optPBE-vdW predicts that Na substituting for Ba (site 2 of 4) in Ba5CrN5 in C2/m (1 in 20) has a calculated energy gap between occupied and unoccupied states of 0.000 eV.
DFT (r2SCAN) gives a neutral P vacancy (site 2 of 4) in InAl4P4As in Imm2 (30-atom cell) (remark: doubtful) a calculated energy gap between occupied and unoccupied states of 0.287 eV.
hybrid DFT (HSE06) predicts that a neutral F vacancy defect (VF) in AgCu₂BiF₈ in I422, tetragonal (24-atom cell) has a calculated energy gap between occupied and unoccupied states of 1.450 eV, a net spin magnetisation per cell of 3 μ_B and a largest atomic spin magnetic moment of 0.827 μ_B.
DFT-LDA predicts that a neutral S vacancy defect (VS) (site 1 of 5) in Cd₄Zn₄S₅Te₃ in P3m1, trigonal (48-atom cell) has a calculated energy gap between occupied and unoccupied states of 0.000 eV.